DFT results

crystal & space group & system & theory & remark & result \\
\hline
CuSiO3 & Pmma & Se substituting for O (2-fold site), 1 in 18 & r²SCAN+rVV10 & not the ground state & substitutional energy 4.31 eV \\
Cu₂FeRh & I4̄m2, #119 & (100) facet, 5.5 Å slab & HSEsol & doubtful: it includes the strain energy of another functional's geometry & specific surface energy 2.10 J m⁻² \\
MoNb₂W₂ & Fmm2, #42 & (010) facet, 6.8 Å slab & PBEsol & - & work function Φ 4.79 eV \\
I₄TiZr & - & neutral Vac_{Zr} in a sheet, 36-atom supercell & r²SCAN+D3(BJ)-ATM & - & electron affinity (EA) 3.93 eV \\
Cu₂Ga₂S₃Se₂Zn & Cm, #8 & - & LDA & - & V/N 19.2 Å^3/atom \\
Br₂Cl₄CsNbRb & I4̄m2, #119 & - & r2SCAN & - & ρ_calc 3.614 g/cm³; ⟨dNN⟩ 2.734 angstrom; unit-cell edge length a 7.370 angstrom; lattice parameter c 10.37 angstrom; mean Rb–neighbor distance (12 nearest neighbors) 3.682 angstrom; mean Cs–neighbor distance (12 nearest neighbors) 3.682 angstrom \\
Pb₂Se₃Sn₂Te & Cm, #8 & - & rev-vdW-DF2 & - & V/N 29.3 Å^3/atom \\
CuIrS₂ & P2₁/m, #11 & (100) facet, 11.8 Å slab & HSE06 & - & theoretical minimum direct band gap 1.888 eV \\
Be₁₇Ta₂ & R3̄m, #166 & neutral Vac_{Be} (10-fold site), 38-atom supercell, Ta-rich conditions & rev-vdW-DF2 & doubtful: it includes the strain energy of another functional's geometry & E_form 1.27 eV \\
As₃GeLa₂Pd₄ & P4̄m2, #115 & - & r2SCAN & - & DOS within ~0.4 eV of EF 0.409 states/eV per atom \\
Ag₂CuSnTe₄ & I4̄2m, #121 & (100) facet, 12.2 Å slab & PBEsol & - & specific surface energy 0.48 J m⁻² \\
Al3As2Sb & P1 & - & r2SCAN & - & unit-cell edge length a 4.133 angstrom; lattice constant b 7.166 angstrom; lattice parameter c 10.93 angstrom \\
HfSe₃Tl₂ & P2₁/m, #11 & (010) facet, 4.0 Å slab & PET-MAD-S 1.6 (machine-learned potential) & - & specific surface energy 0.29 J m⁻² \\
RhF₃ (rhodium trifluoride) & Fd3̄m, #227 & Br_{F}, 1 out of 24 & LDA & - & theoretical widest DOS gap near the Fermi level EF 0.554 eV; theoretical E_LUMO − E_HOMO 0.554 eV \\
MgLaPt & P4/nmm & Au substituting for Pt, 1 in 8 & HSE06 & doubtful: it includes the strain energy of another functional's geometry & substitutional energy 1.02 eV \\
Au4In5Sn3 & I-42m & - & LDA & doubtful: it includes the strain energy of another functional's geometry & ΔEf -0.24 eV atom⁻¹ \\